Computed values

DFT-LDA gives Cd5Al2 (C2/c) (remark: doubtful: it includes the strain energy of another functional's geometry) a formation enthalpy of 0.1 eV/atom.
optPBE-vdW predicts that orthorhombic Y9ZnGa2 (Cmmm) (remark: doubtful: it includes the strain energy of another functional's geometry) has a formation enthalpy of -0.2 eV/atom.
MACE-MPA-0 (machine-learned potential) predicts that Bi2Pb2O7 (Fd-3m) has a formation enthalpy of -1.2 eV/atom.
DFT-LDA gives monoclinic K3Tl3H4F2 (C2) (remark: doubtful: it includes the strain energy of another functional's geometry) a formation enthalpy of -0.8 eV/atom.
SCAN+rVV10 predicts that VGe2 (I4/mmm) has a formation enthalpy of -0.2 eV/atom.
HSE06 hybrid DFT predicts that monoclinic Nb3W6Mo2 (C2/m) has a formation enthalpy of -0.1 eV/atom.
r2SCAN meta-GGA gives MgZnO2 (R-3m) a formation enthalpy of -2.3 eV/atom.
HSE06 hybrid DFT gives monoclinic Mg2HgSe2Te (Cm) a formation enthalpy of -0.9 eV/atom.
DFT (PBEsol) predicts that orthorhombic YCoGe2 (Cmcm) has a formation enthalpy of -0.7 eV/atom.
r2SCAN meta-GGA gives trigonal ScBi3Sb2Te9 (P3m1) (remark: doubtful: it includes the strain energy of another functional's geometry) a formation enthalpy of -0.4 eV/atom.
r2SCAN meta-GGA gives rhombohedral KAgCl3 (R-3c) (started as R-3c) a formation enthalpy of -1.3 eV/atom.
vdW-DF3-opt1 gives Cd4Zn4Se7Te (P3m1) (remark: doubtful: it includes the strain energy of another functional's geometry) a formation enthalpy of -0.5 eV/atom.
DFT (PBEsol) gives trigonal TaNbN2 (P-3m1) a formation enthalpy of -1.2 eV/atom.
r2SCAN+rVV10 predicts that rhombohedral Pb3Cd2S5 (R3m) has a formation enthalpy of -0.7 eV/atom.
PET-OMat-S+D3(BJ) (machine-learned potential) predicts that orthorhombic chlorogermane (Cmc21) has a formation enthalpy of -0.3 eV/atom.
r2SCAN meta-GGA gives tetragonal Cu2In5GaP4S4 (I-42m) a formation enthalpy of -0.5 eV/atom.
r2SCAN meta-GGA gives rhombohedral CuGaTi2Se6 (R3) (remark: doubtful: it includes the strain energy of another functional's geometry) a formation enthalpy of -0.8 eV/atom.
DFT-LDA gives monoclinic Hg6S3SeTe2 (Cm) (remark: doubtful: it includes the strain energy of another functional's geometry) a formation enthalpy of -0.2 eV/atom.
rev-vdW-DF2 predicts that monoclinic TaMo3Se6Te2 (Cm) (remark: doubtful: it includes the strain energy of another functional's geometry) has a formation enthalpy of -0.5 eV/atom.
r2SCAN+rVV10 gives cubic NaAc2FeO6 (Fm-3m) (remark: not the ground state) a formation enthalpy of -2.7 eV/atom.
PET-MAD-S 1.6 (machine-learned potential) predicts that Ge5SSe5Te4 (P3m1) (remark: doubtful: it includes the strain energy of another functional's geometry) has a formation enthalpy of 0.0 eV/atom.
PBEsol+D3(BJ) gives orthorhombic Ag2GeSSe2 (Cmc21) (remark: doubtful: it includes the strain energy of another functional's geometry) a formation enthalpy of -0.1 eV/atom.
PET-MAD-S 1.6 (machine-learned potential) predicts that Cd2Zn2Se3Te (P3m1) has a formation enthalpy of -0.7 eV/atom.
r2SCAN meta-GGA predicts that tetragonal Y3Ta2N5O2 (I4/mmm) has a formation enthalpy of -2.1 eV/atom.
BEEF-vdW gives La4Ni8AgPdSb6 (I-42m) (remark: doubtful: it includes the strain energy of another functional's geometry) a formation enthalpy of -0.6 eV/atom.
PET-OMat-S (machine-learned potential) predicts that tetragonal Cd8Al (I4/mmm) has a formation enthalpy of 0.1 eV/atom.
r2SCAN meta-GGA predicts that orthorhombic CdSn2S3 (Cmcm) (remark: doubtful: it includes the strain energy of another functional's geometry) has a formation enthalpy of -0.5 eV/atom.
PET-OMat-S (machine-learned potential) gives orthorhombic Ru6Ga5P (Immm) a formation enthalpy of -0.3 eV/atom.
r2SCAN meta-GGA predicts that trigonal Ba2Cl3Br (P-3m1) has a formation enthalpy of -2.8 eV/atom.
DFT-LDA predicts that Y6Ga2N (Fm-3m) (remark: doubtful: it includes the strain energy of another functional's geometry) has a formation enthalpy of -0.7 eV/atom.
PET-OMat-S (machine-learned potential) gives orthorhombic HgMg2ZnTe4 (Pmm2) a formation enthalpy of -0.6 eV/atom.
DFT-LDA predicts that WSn2S4Se2 (C2/m) (remark: doubtful: it includes the strain energy of another functional's geometry) has a formation enthalpy of -0.4 eV/atom.